Computed values

formula  space group  functional  result
PbZn3TeSe3  Pm  DFT-PBEsol  volume 26.2 Å³ per atom
LiRu2B2  P4/mbm, #127  DFT-HSE06  formation energy -0.44 eV per atom